First-principles data

When the reaction MoCpN* → Mo(Cp)* + N* on Mo(111) is calculated with rev-vdW-DF2 (remark: this method puts whole depositions too far uphill), the surface reaction energy ΔE, each adsorbate in its own cell is -0.39 eV.
When the reaction [C11H19O2]* + Mo(CO)6 → [C11H19O2]Mo(CO)5* + CO at a full inhibitor layer of 2,2,6,6-tetramethyl-3,5-heptanedione (enol) (bound by Hthd + OH* → C11H19O2* + H2O; 1.4 per nm²) on amorphous SiO2 with 4.1 OH per nm² (1.45 nm² cell) is calculated with rev-vdW-DF2//r²SCAN+rVV10 (remark: not checked against measurements; one patch of a glass that a learned potential made; the reference layer relaxed to a lower form; the slab has a lower form), the reaction energy with the products still adsorbed, referenced to the separated reactants is 0.99 eV and the reaction energy including product desorption, relative to the separated reactants is 1.14 eV.
When Ti(C6H6)2 dissociation into Ti(C6H6) and C6H6 on the Al-terminated (110) surface of γ-TiAl is calculated with rev-vdW-DF2 (remark: this method puts whole depositions too far uphill), the surface reaction energy ΔE, each adsorbate in its own cell is -1.50 eV.
When the reaction N-H* + Mo(MeCp)(CO)2(NO) → N-Mo(CO)2(NO)* + MeCpH (Mo(MeCp)(CO)2(NO) = dicarbonyl(methylcyclopentadienyl)(nitrosyl)molybdenum) on amorphous Si3N4 with 4.3 NH2 and 4.3 NH per nm² (1.16 nm² cell) is calculated with r²SCAN+rVV10 (remark: not checked against measurements; its edge-sharing tetrahedra may be unusually reactive; one patch of a glass that a learned potential made; the slab has a lower form), the reaction energy with the products still adsorbed, referenced to the separated reactants is 0.32 eV, the reaction energy including product desorption, relative to the separated reactants is 0.72 eV, the reaction energy from the separated reactants to the separated products, with the surface annealed is 0.35 eV and the desorption energy E_des of the gas-phase product is 0.40 eV.
When C2H4(ad) → CH2CH(ad) + H(ad) on β-Mo2N(001) (Mo/N-terminated) is calculated with optB88-vdW//rev-vdW-DF2 (remark: not checked against measurements), the surface reaction energy ΔE, each adsorbate in its own cell is 0.06 eV.
When the dissociation of adsorbed CH3C(N)NCHO into adsorbed CH3C(N)NCO and H on Cu(111) is calculated with RPBE//rev-vdW-DF2 (remark: not checked against measurements), the surface reaction energy ΔE, each adsorbate in its own cell is 0.18 eV.
When the reaction O-H* + Hf(NMe2)4 → O-Hf(NMe2)3* + HNMe2 (Hf(NMe2)4 = tetrakis(dimethylamido)hafnium) on hydroxylated (-111) surface of monoclinic ZrO2, with 4.5 bridging OH groups per nm² (1.33 nm² periodic slab model) is calculated with HSE06-D3(BJ)//r²SCAN+rVV10 (remark: not checked against measurements; the gaseous product is hardly bound there), the reaction energy with the products still adsorbed, referenced to the separated reactants is -3.46 eV.
When the reaction [C2H3O2]* + WCl5 → Cl* + [C2H3O2]WCl4* at a full inhibitor layer of acetic acid (bound by AcOH + OH* → C2H3O2* + H2O; 5.4 per nm²), less one molecule per cell, on amorphous Al2O3 film surface with an areal OH density of 7.2/nm² (1.11 nm² periodic slab model) is calculated with HSE06-D3(BJ)//r²SCAN+rVV10 (remark: not checked against measurements; one patch of a glass that a learned potential made; the reference layer relaxed to a lower form; the slab has a lower form), the reaction energy with the products still adsorbed, referenced to the separated reactants is -0.53 eV.
When the reaction NMe3 → C3H8N* + H* (by C-H scission; NMe3 = trimethylamine) on clean (0001) surface of ruthenium (1.01 nm² periodic slab model) is calculated with optB88-vdW//r²SCAN+rVV10 (remark: not checked against measurements), the reaction energy to the adsorbed products relative to the separated reactants (annealed surface) is -1.53 eV.
When H atom transfer from adsorbed CH2NH to the Si-terminated CoSi2(111) surface, leaving CHNH* is calculated with optB88-vdW//rev-vdW-DF2 (remark: not checked against measurements), the surface reaction energy ΔE, each adsorbate in its own cell is 0.18 eV.
We ran RPBE//rev-vdW-DF2 on the splitting of adsorbed CH2NH into adsorbed CHNH and one hydrogen adatom on the silicon-terminated (210) face of HfSi (axis lengths b < c < a) (remark: not checked against measurements) and found that its surface reaction energy ΔE, each adsorbate in its own cell is 0.32 eV.
When the reaction Ru(tmm)(CO)3 → Ru(tmm)(CO)2* + CO (Ru(tmm)(CO)3 = tricarbonyl(trimethylenemethane)ruthenium) at a full inhibitor layer of acetylacetone (enol) (bound by Hacac + OH* → C5H7O2* + H2O; 3.1 per nm²), less one molecule per cell, on amorphous Ta2O5 film surface with an areal OH density of 4.7/nm² (1.27 nm² periodic slab model) is calculated with r²SCAN+rVV10 (remark: not checked against measurements; one patch of a glass that a learned potential made; the slab has a lower form), the reaction energy with the products still adsorbed, referenced to the separated reactants is 0.46 eV and the reaction energy including product desorption, relative to the separated reactants is 0.62 eV.
We ran r²SCAN+rVV10//rev-vdW-DF2 on the elementary step W(CH3)F5* + H* → WF5* + CH4* on W(110) (remark: this method puts whole depositions too far uphill) and found that its surface reaction energy ΔE, each adsorbate in its own cell is -0.56 eV.
When the dissociation of adsorbed CH2CNHCH2 into adsorbed CH2CNHCH and H on Co(0001) is calculated with optB88-vdW//rev-vdW-DF2 (remark: not checked against measurements), the surface reaction energy ΔE, each adsorbate in its own cell is -0.07 eV.
We ran RPBE//rev-vdW-DF2 on the reaction CH2NH* → CHNH* + H* on Al/Ir-terminated IrAl(110) (remark: not checked against measurements) and found that its surface reaction energy ΔE, each adsorbate in its own cell is -0.30 eV.
When the surface reaction cyclo[CH(CH3)CH2CH2CH2CH2](ads) → cyclo[C(CH3)CH2CH2CH2CH2](ads) + H(ads) on PtSi(011) (Si termination, b < a < c setting) is calculated with optB88-vdW//rev-vdW-DF2 (remark: not checked against measurements), the surface reaction energy ΔE, each adsorbate in its own cell is -0.92 eV.
We ran rev-vdW-DF2 on the elementary step BH3* + F* → BH2* + HF* on Ir(111) (remark: not checked against measurements) and found that its surface reaction energy ΔE, each adsorbate in its own cell is 0.09 eV.
When the reaction Si-N + H2O → Si-OH + H-N of one molecule with one Si-N bond in Si2N2O glass (mean of representative bonds, n = 3) is calculated with r²SCAN+rVV10 (remark: this method missed its lab check on reaction energies; a learned potential made the glass; at some sites the attacked bond doesn't fully break), the energy of the product minus that of the free molecule plus the empty glass is 0.81 eV.
We ran rev-vdW-DF2 on the reaction Ti(NH2)Br3* → Ti(HBr)(NH)Br2* on N/Ti-terminated TiN(100) (remark: this method puts whole depositions too far uphill) and found that its surface reaction energy ΔE, each adsorbate in its own cell is 2.37 eV.
When the reaction O2* → 2 O* on Sc/Si-terminated ScSi(010) (axes c < a < b) is calculated with rev-vdW-DF2 (remark: not checked against measurements; the program warned about an electronic state), the surface reaction energy ΔE, each adsorbate in its own cell is -3.97 eV.
When the reaction H(g) + SiH2Cl* → SiH2* + HCl(g) (abstraction by a radical) at a surface C atom at a step's edge on bilayer-stepped 4H-SiC(0001), otherwise H-saturated (neighbouring C capped by H, 2.62 nm² simulation cell) is calculated with RPBE//r²SCAN+rVV10 (remark: not checked against measurements; other bonds change too), the E_rxn (separated products vs. separated reactants) is -0.49 eV.
When the reaction H(g) + H* → H2(g) (abstraction by a radical) at a surface Ge atom next to Ge on H-terminated Si(001)-(2×1) (2.36 nm² simulation cell) is calculated with HSE06-D3(BJ)//r²SCAN+rVV10 with a ωB97M-V cluster correction (remark: not checked against measurements), the E_rxn (separated products vs. separated reactants) is -1.41 eV, the E(adsorbed products) − E(separated reactants), before desorption is -1.44 eV and the desorption energy E_des (gaseous product) is 0.03 eV.
We ran r²SCAN+rVV10 on the etch step *ReCl2 + *Cl → ReCl3(g) (the Re is an adatom, and takes Cl from the terrace) on (0001) surface of rhenium carrying 1.0 Cl per nm² on the terrace (in-plane supercell area: 1.05 nm2) (remark: not checked against measurements) and found that its ΔE_rxn (to adsorbed products) is 1.05 eV.
When the reaction H2* + Br* → HBr* + H* on Si-terminated TiSi(210) (axes b < c < a) is calculated with r²SCAN+rVV10//rev-vdW-DF2 (remark: not checked against measurements), the surface reaction energy ΔE, each adsorbate in its own cell is 1.17 eV.